compound & system & functional & remark & result \\
\hline
amorphous indium gallium zinc oxide with an atomic ratio of In:Ga:Zn = 10:1:1 & O atom (bonded to 3 In; 3.92 Å from the defect) at interstitial H (charge -1; as H on metal; nearest metals In at 1.7 Å, In at 2.2 Å, Zn at 2.3 Å, Zn at 3.4 Å and In at 3.5 Å) & HSE06 on r2SCAN geometries & such values missed their lab check; a learned potential made the glass; usually not the lowest form at this charge; includes a lasting rearrangement of the glass & ¹⁷O NMR quadrupolar coupling parameter C_Q 4.78 MHz \\
an isolated pair of neutral C and Mn atoms & lowest electronic state found, spin-unrestricted & scalar-relativistic r2SCAN & - & net number of unpaired electrons at 0.35 Å 1; net number of unpaired electrons at 0.4 Å 1; net number of unpaired electrons at 0.45 Å 1; net number of unpaired electrons at 0.5 Å 1; net number of unpaired electrons at 0.6 Å 1; net number of unpaired electrons at 0.7 Å 3 \\